Crystal	System	Theory	Remark	Effective coordination number (ECN) of P	Average bond distance of P to its bonded neighbors [angstrom]	Effective coordination number (ECN) of O	Average bond distance of O to its bonded neighbors [angstrom]
tetragonal Hf₀.₅Zr₀.₅O₂:Sc,P (P42/nmc, 6.25% Sc and 6.25% P relative to all cations)	stress-free, one quasi-random Hf14Zr14Sc2P2O64 cell	r2SCAN+rVV10	the tetragonal cell is distorted, and is tetragonal only on average	4.0	1.560	3.0	2.057